Task: estimate the r²SCAN+rVV10 result for BaAg2GaSe4 (I222).
Answer: electrons per atom (filled shells, Ga 4p) 1.8, electrons per atom (filled shells, Se 4p) 4.8 and band centre from the Fermi level (filled shells, Se 4p) -2.35 eV

Q: What does r²SCAN+U give for FeIn$_{3}$Ti$_{2}$O$_{10}$ (P2$_{1}$, monoclinic)?
A: The electrons per atom (filled shells, Ti 3d) is 1.9, the band centre from the valence band top (filled shells, Ti 3d) is -3.38 eV, the electrons per atom (filled shells, O 2p) is 5.0 and the band centre from the valence band top (filled shells, O 2p) is -2.52 eV.

Task: estimate the r2SCAN meta-GGA result for Sc$_{4}$Co$_{7}$Ge$_{6}$ (Im$\bar{3}$m, cubic).
Answer: electrons per atom (filled shells, Ge 4p) 3.1 and band centre from the Fermi level (filled shells, Ge 4p) -3.36 eV

Task: estimate the r2SCAN meta-GGA result for CuSc$_{5}$Se$_{8}$ (F$\bar{4}$3m, cubic).
Answer: electrons per atom (filled shells, Cu 3d) 9.8, band centre from the valence band top (filled shells, Cu 3d) -1.07 eV, electrons per atom (filled shells, Sc 3d) 1.6, electrons per atom (filled shells, Se 4p) 4.8 and band centre from the valence band top (filled shells, Se 4p) -2.57 eV

Q: What does r2SCAN meta-GGA give for Ti$_{2}$NiPtSn$_{2}$ (Pm, monoclinic)?
A: The electrons per atom (filled shells, Sn 5s) is 1.4, the band centre from the valence band top (filled shells, Sn 5s) is -7.80 eV, the electrons per atom (filled shells, Sn 5p) is 3.2 and the band centre from the valence band top (filled shells, Sn 5p) is -2.84 eV.

Task: estimate the r²SCAN+rVV10 result for C$_{15}$H$_{16}$INORu (P$\bar{1}$, triclinic).
Answer: electrons per atom (filled shells, N 2p) 3.5, band centre from the valence band top (filled shells, N 2p) -5.88 eV, electrons per atom (filled shells, H 1s) 0.7, band centre from the valence band top (filled shells, H 1s) -6.22 eV, electrons per atom (filled shells, Ru 4d) 6.9 and band centre from the valence band top (filled shells, Ru 4d) -2.10 eV

Q: What does r2SCAN meta-GGA give for K$_{3}$Ba$_{2}$AmO$_{6}$ (C2/m, monoclinic)?
A: The electrons per atom (filled shells, Am 5f) is 5.8, the band centre from the valence band top (filled shells, Am 5f) is -1.19 eV, the electrons per atom (filled shells, O 2p) is 5.1 and the band centre from the valence band top (filled shells, O 2p) is -1.94 eV.

Task: estimate the r²SCAN+rVV10 result for C$_{8}$H$_{9}$N$_{3}$O (P$\bar{1}$, triclinic).
Answer: electrons per atom (filled shells, N 2p) 3.2 and band centre from the valence band top (filled shells, N 2p) -5.18 eV

Task: estimate the r2SCAN meta-GGA result for Ca$_{2}$Zn$_{2}$Sn (Cmmm, orthorhombic).
Answer: electrons per atom (filled shells, Zn 3d) 10, band centre from the Fermi level (filled shells, Zn 3d) -7.57 eV, electrons per atom (filled shells, Sn 5s) 1.7, band centre from the Fermi level (filled shells, Sn 5s) -7.22 eV, electrons per atom (filled shells, Sn 5p) 3.9 and band centre from the Fermi level (filled shells, Sn 5p) -2.01 eV

Task: estimate the r2SCAN meta-GGA result for Pd$_{2}$CuZn$_{3}$Ga$_{3}$ (P$\bar{6}$2m, hexagonal).
Answer: electrons per atom (filled shells, Pd 4d) 9.4, band centre from the Fermi level (filled shells, Pd 4d) -3.67 eV, electrons per atom (filled shells, Cu 3d) 9.8, band centre from the Fermi level (filled shells, Cu 3d) -3.65 eV, electrons per atom (filled shells, Zn 3d) 10 and band centre from the Fermi level (filled shells, Zn 3d) -7.76 eV

Task: estimate the r²SCAN+rVV10 result for Rb$_{3}$La$_{3}$ZrSe$_{8}$ (R$\bar{3}$m, rhombohedral).
Answer: electrons per atom (filled shells, Se 4p) 4.8 and band centre from the valence band top (filled shells, Se 4p) -1.30 eV

Q: What does r²SCAN+rVV10 give for Ba6PS2I3 (C2/m)?
A: The electrons per atom (filled shells, I 5p) is 5.7 and the band centre from the Fermi level (filled shells, I 5p) is -5.46 eV.